DFT results

[LC-ωPBE-D3(BJ)/SMD//B3LYP-D4] HF + Ge(OH)3(SGeH3) → GeF(OH)3 + SH(GeH3) (in water), solutes in molecular (undissociated) form, 1 M in pure water, implicit solvation only (remark: checked against only a few measurements; the continuum hydrates HF too weakly): Gibbs energy of reaction at 25 °C = -17.7 kJ/mol
[r2SCAN-D4/SMD//B3LYP-D4] the aqueous reaction SiH(OH)(CH3)(SiH3) + H2O2 → Si(OH)2(CH3)(SiH3) + H2O, undissociated molecules at 1 mol/L in pure water, no explicit solvent (remark: checked against only a few measurements): Gibbs energy of reaction at 25 °C = -438.2 kJ/mol